adsorbed AlF on Al/Co-terminated CoAl(110) was studied in rev-vdW-DF2, where its closest Al(ads)–Co(surf) contact equals 2.35 Å, its nearest-neighbor distance from adsorbate Al to surface Al equals 2.76 Å and its Al-F bond length of the adsorbed species equals 1.66 Å.

Al(NMe2)3 adsorbed on bare Co(0001) (molecular adsorption, coverage 0.68 nm⁻²) was studied in rev-vdW-DF2, where its shortest bond length between an Al atom of the adsorbate and an Co atom of the surface equals 2.52 Å.